DFT results

one-shot HSE06 on r2SCAN+rVV10 orbitals and geometries predicts that a free-standing (011) film of 8 cation layers cut from polar orthorhombic (Pca21) ZrO2 (polar axis c, with 4 H2O taken up on each face and 1 × (H⁺ taken off on the positive face and H⁺ added on the negative face) per 38 Å² cell) (remark: not checked against measurements; the bare film is only metastable) has a total adsorption energy E_ads of H₂O per cell, referenced to the clean film (negative = exothermic) of -8.665 eV.

r2SCAN+rVV10 gives a substrate-free Hf₀.₅Zr₀.₅O₂ film with a thickness of 6 cation layers, cut parallel to the (100) plane of the polar Pca21 crystal (polarization along the c axis, alternating Hf/Zr layers, coverage of 2 NH₃ per 26 Å² on each surface) (remark: not checked against measurements; the bare film is only metastable) an energy of adsorption on the initially bare film, per NH₃ (negative when energetically favoured) of -1.035 eV.

r2SCAN+rVV10 predicts that a substrate-free HfO₂ film with a thickness of 6 cation layers, cut parallel to the (101) plane of the polar Pca21 crystal (polar direction c, 36 Å² surface cell with 1 F⁻ attached to the positive face and 1 O exchanged for F on the negative face) (remark: not checked against measurements; the bare film is only metastable) has a ΔE per added surface charge pair vs. the bare slab (HF consumed, H₂O released, ΔE < 0 is favorable) of -4.414 eV and a Δ(E_vac − E_VBM) relative to the bare film (bulk VBM, mean of the two faces) of 0.81 eV.